Computed values

At the a mean-field microkinetic model on r2SCAN+rVV10//rev-vdW-DF2 (worse than guessing on published processes) level, thermal ALD of TaSi2 on Si-terminated TaSi2(10-12) from Ta(CH3)3Cl2, then Si2Cl6, then H2 (doses: 10 Pa for 2 s then 100 Pa for 10 s then 100 Pa for 10 s, with 5 s purges) (remark: this model missed its lab check; the model has no sink for the precursor's carbon, so any that stays limits growth; saturation is unsure, as dense layers rebuild the surface; no growth of TaSi2, with solid TaC favoured; that may be false, as this functional puts deposition too far uphill) shows a net growth per cycle (GPC) of Si at 100 °C of 0.00 atoms/nm² and a net growth per cycle (GPC) of Ta at 100 °C of 0.00 atoms/nm².
According to transition-state theory on rev-vdW-DF2//r2SCAN+rVV10, the reaction [C4H7O2]* + Ru(EtCp)2 → EtCp* + [C4H7O2]Ru(EtCp) (Ru(EtCp)2 = bis(ethylcyclopentadienyl)ruthenium) at a full inhibitor layer of butanoic acid (bound by nPrCOOH + NH2* → C4H7O2* + NH3; 4.3 per nm²), less one molecule per cell, on amorphous Si3N4 with 4.3 NH2 and 4.3 NH per nm² (1.16 nm² cell, gas at 10 Pa) (remark: not checked against measurements; from a constrained structure, not a true saddle; its edge-sharing tetrahedra may be unusually reactive; one patch of a glass that a learned potential made; the final products' energy is unknown; the slab has a lower form; with estimated vibrations) has a log10 of the net rate per site in s⁻¹ at 150 °C, ignoring competing reactions of -56.3, a log10 of the net rate per site in s⁻¹ at 250 °C, ignoring competing reactions of -45.8 and a log10 of the net rate per site in s⁻¹ at 350 °C, ignoring competing reactions of -38.7.